Computed values

Within DD-PBE0 on HSE06 geometries, the (Na_Mg–N_O) defect complex in MgO (charge +1, spin 1/2, about Cs symmetry, nucleus: Mg with 5 O at 1.92 to 2.17 Å and 1 N at 1.96 Å, 1.96 Å from the atom with the most spin) (remark: this charge is never the stable one) is found to have a ²⁵Mg nuclear quadrupole coupling constant of 12.3 MHz and a Voronoi atomic spin population ρ of -0.004 electrons.